Computed values

(112)-oriented orthorhombic In4LaNi surface (space group Cmcm), In-terminated, with Ni beneath; r2SCAN meta-GGA; tensile surface stress averaged over directions: 1.4 N/m
(10-17)-oriented rhombohedral ordered MgSe0.5S0.5 surface (space group R-3m), terminated by a half-occupied layer of Se, with Mg beneath; r2SCAN meta-GGA; tensile surface stress averaged over directions: 0.9 N/m